Computed values

With DFT-r2SCAN, we obtain for Zr4Co2C (Fd-3m) a density of 7.10 g/cm3, a formation energy with respect to competing phases of 116 meV per atom, an atomization energy per atom of 6.07 eV atom⁻¹ and a DOS(E_F) of 0.65 per eV per atom. Calculations on rhombohedral CaY₈PtTe₈ (R3̄, no. 148) with r²SCAN+rVV10 yield a density of 6.22 g/cm3, a formation energy with respect to competing phases of 11 meV per atom, an atomization energy per atom of 5.12 eV atom⁻¹ and a DOS(E_F) of 0.35 per eV per atom.